First-principles data

Boltzmann equation in PET-MAD, on a structure that the potential relaxed and DFT didn't run on tetragonal Ag2CdSnSe4 (No. 82), temperature: 300 finished: off-diagonal share of the lattice thermal conductivity at 300 K in an MLIP-based BTE calculation = 28.70 %, four-phonon scattering fraction for heat-carrying phonons at 300 K (BTE, MLIP) = 39.0 %, Λ at κ_cum/κL = 0.5 (MLP-based phonon BTE, 300 K) = 3.9 nm, BTE-calculated a-axis lattice thermal conductivity κL at T = 300 K using a machine learning potential (MLP) = 0.43 W/(m K), MLIP-BTE κl ∥ b at 300 K = 0.43 W/(m K), lattice thermal conductivity κL in the c direction at 300 K from the phonon BTE with a machine learning interatomic potential = 0.40 W/(m K)
Boltzmann equation in PET-MAD, on a structure that the potential relaxed and DFT didn't run on Nb2RuRhGeAs (R3m), temperature: 300, grain: 20 finished: off-diagonal share of the lattice thermal conductivity at 300 K in an MLIP-based BTE calculation = 0.36 %, four-phonon scattering fraction for heat-carrying phonons at 300 K (BTE, MLIP) = 4.8 %, Λ at κ_cum/κL = 0.5 (MLP-based phonon BTE, 300 K) = 58.4 nm, BTE-calculated a-axis lattice thermal conductivity κL at T = 300 K using a machine learning potential (MLP) = 28.71 W/(m K), MLIP-BTE κl ∥ b at 300 K = 28.71 W/(m K), lattice thermal conductivity κL in the c direction at 300 K from the phonon BTE with a machine learning interatomic potential = 25.26 W/(m K)